Task: estimate the DFT-LDA result for a sheet of B2S2O9 [C2] (2 layers).
Answer: calculated band gap 7.68 eV

Task: estimate the r2SCAN meta-GGA result for EuIrSn₂(001) [Cmcm] (thickness t = 15.0 Å).
Answer: calculated band gap 0.00 eV

Q: What does HSE06 hybrid DFT give for Sc3AsTe2 [C2/c]?
A: The calculated band gap is 0.00 eV.

Q: What does HSE06@PBE give for HfSi₃O₈ [Immm]?
A: The calculated band gap is 5.71 eV.

Q: What does r2SCAN meta-GGA give for TaRh(001) [Pmma] (thickness t = 4.8 Å)?
A: The calculated band gap is 0.00 eV.
In the lab, bulk TaRh (phase not stated) shows a band gap of 0 eV (a metal, no gap).

Task: estimate the DFT (PBEsol) result for ThIrSi₃(100) [I4mm] (thickness t = 4.2 Å).
Answer: calculated band gap 0.00 eV
Experimentally, bulk ThIrSi3 (tI10, I4mm) has a band gap of 0 eV (a metal, no gap).

Task: estimate the HSE06 hybrid DFT result for MgTl₂SiTe₂Se₂ [C2].
Answer: calculated band gap 1.30 eV

Q: What does r2SCAN meta-GGA give for MnFe₂Ni(110) [P4mm] (thickness t = 5.2 Å)?
A: The calculated band gap is 0.00 eV.

Task: estimate the DD-r2SCANH result for Nb₃VO₁₀ [Pm].
Answer: calculated band gap 3.78 eV

Q: What does r2SCAN meta-GGA give for Fe₂Ir [Cmcm] (remark: not the ground state)?
A: The calculated band gap is 0.00 eV.

Q: What does HSE06 hybrid DFT give for Au₂AgZn(112̄0) [R3̄m] (thickness t = 13.1 Å)?
A: The calculated band gap is 0.00 eV.

Q: What does HSE06 hybrid DFT give for Ba₅AgZn₄ [P4/mmm]?
A: The calculated band gap is 0.00 eV.

Task: estimate the DFT (PBEsol) result for Fr₂NbSeBr₅(100) [I4mm] (thickness t = 15.1 Å).
Answer: calculated band gap 1.31 eV

Task: estimate the r2SCAN meta-GGA result for a (001) film of WAl (about 11 Å thick, with Ni for the outermost Al).
Answer: calculated band gap 0.00 eV

Task: estimate the r2SCAN meta-GGA result for Heusler ErPd₂In(110) (thickness t = 9.4 Å).
Answer: calculated band gap 0.00 eV

Task: estimate the r2SCAN+D3(BJ) result for a two-dimensional crystal of TiSn₂Se₆ [C2/m] (1-layer-thick film).
Answer: calculated band gap 0.30 eV

Q: What does MS1 give for LaAl₃O₆(001) [C2/c] (thickness t = 8.2 Å)?
A: The calculated band gap is 3.78 eV.

Q: What does HSE06+D3 give for a two-dimensional crystal of CuAlTe₂ [Pm] (1-layer-thick film) (remark: doubtful)?
A: The calculated band gap is 1.87 eV.
As measured, bulk CuAlTe2 (I-42d) has a band gap of 2.06 eV (approximate).

Task: estimate the HSE06 hybrid DFT result for Pd₂Sn₄Sb [R3̄m].
Answer: calculated band gap 0.00 eV

Q: What does HSE06 hybrid DFT give for SrGaAlSe₄(101) [P4/nbm] (thickness t = 7.2 Å)?
A: The calculated band gap is 2.92 eV.

Q: What does DFT-LDA give for TiIrZn₂(001) [P2₁/m] (thickness t = 10.0 Å)?
A: The calculated band gap is 0.00 eV.

Q: What does r2SCAN meta-GGA give for a (110) film of Pd8ZnIn2 (about 12 Å thick (on the ordered crystal's own axes), with Cd for the outermost In)?
A: The calculated band gap is 0.00 eV.

Q: What does BEEF-vdW give for the (101) surface of PdFeOTe [P4/nmm] (10.5 Å film)?
A: The calculated band gap is 0.00 eV.

Task: estimate the PBEsol+DMFT result for the (100) surface of CoGe2 [C2/m] (3.6 Å film).
Answer: calculated band gap 0.00 eV
Experiment gives bulk CoGe2 (phase not stated) a band gap of 0 eV (metallic, no gap).